Simulation summary

Rh3Cu4 in I4/mmm, (110) surface, 5.7 Å film; LDA; calculated bandgap energy 0.00 eV
BaMg2MnSe4 in Cmcm, neutral Kr interstitial, 32-atom cell; HSE03; calculated largest energy gap near the Fermi level 2.212 eV; calculated E_LUMO − E_HOMO 2.212 eV; net spin magnetization integrated over the cell 0.000 μ_B; maximum local spin moment 4.400 μ_B
antiferrodistortive TiSrO3, Rh on the Ti site (Rh_Ti), 1 out of 8; GGA-PBEsol (remark: doubtful: the cell isn't fully relaxed); ΔE_sub 7.57 eV
In2Ta3Se6 in R32, (10-11) face, t_film = 5.0 Å; GGA-PBEsol; mean nearest-neighbour (NN) spacing 2.605 Å; slab thickness between the outermost nuclei 4.755 Å; shortest interatomic distance 2.520 Å
Hf3Co2Si4 in C2/m, (1 1 0) face, t_film = 14.2 Å; v2-sregTM; mean density of states in a window of roughly ±0.2 eV centred on EF 0.620 states/eV per atom
NaTlS3 in Cm, neutral S-on-Tl antisite, 30-atom cell, from the pure elements; HSE (remark: doubtful: it includes the strain energy of another functional's geometry); formation energy 2.28 eV
AlV3 in Pm-3n, Be on the Al site (Be_Al), 1 out of 8; r²SCAN; mean density of states in a window of roughly ±0.4 eV centred on EF 1.380 states/eV per atom
Ga4Pt3IrLa2 in C222; HISS; mean density of states in a window of roughly ±0.4 eV centred on EF 0.434 states/eV per atom
Hf4CN in Cmmm; r²SCAN; mean density of states in a window of roughly ±0.4 eV centred on EF 0.426 states/eV per atom
CuPdYLa in F-43m; GGA-PBEsol; calculated bandgap energy 0.00 eV
Ga3In3PSb5 in Cm, neutral interstitial H (H_i), 36 atoms per supercell, pure elements as reference; r2SCAN+SOC (remark: doubtful: the k-mesh, or the interpolation on it, may be too coarse); formation energy 1.22 eV
PdLaP in P6_3/mmc, (11-20) face, t_film = 4.2 Å; HSE; VBM depth below vacuum 3.88 eV
Al4CuNi2 in Amm2; PET-OMat-S (machine-learned potential); formation energy from the elements -0.42 eV atom⁻¹
A15 Nb3Pt in Pm-3n; LDA (remark: doubtful: it includes the strain energy of another functional's geometry); formation energy from the elements -0.41 eV atom⁻¹
Pd2Te, (001) film, ~12 Å thick, outermost Pd replaced by Ni; LDA; mean density of states in a window of roughly ±0.2 eV centred on EF 0.701 states/eV per atom
ordered Sn0.0625Si0.4375Ge0.5 in Pmm2, neutral Si vacancy (V_Si) (site 1 of 5), 32-atom supercell; GGA-PBEsol (remark: doubtful); net spin magnetization integrated over the cell 0.102 μ_B; maximum local spin moment 0.009 μ_B
RhZrMg2 in F-43m, Cd on the Mg site (Cd_Mg) (next to 4 Mg and 4 Zr), 1 out of 16; HSE; mean density of states in a window of roughly ±0.4 eV centred on EF 0.699 states/eV per atom
Sr3Sn5 in Cmcm; SCAN+rVV10; mean density of states in a window of roughly ±0.4 eV centred on EF 0.390 states/eV per atom
PtTiSi in P6_3mc, Zn on the Pt site (Zn_Pt), 1 out of 12; vdW-DF2; mean density of states in a window of roughly ±0.4 eV centred on EF 0.575 states/eV per atom
GaRhSr2 in R3m; GGA-PBEsol; volume per atom 31.7 A^3/atom
CuZrGe in Pnma, (0 0 1) face, t_film = 7.3 Å; HSE (remark: doubtful: it includes the strain energy of another functional's geometry); γ_surf 2.17 J/m2
rhombohedral CrCl3, sheet, 1 ML; r2SCAN+rVV10; VBM depth below vacuum 7.42 eV
BiZr2O2 in I4/mmm; r²SCAN; formation energy from the elements -2.41 eV atom⁻¹
SnIrY in Pnma, (0 0 1) face, t_film = 15.9 Å; r²SCAN; γ_surf 1.45 J/m2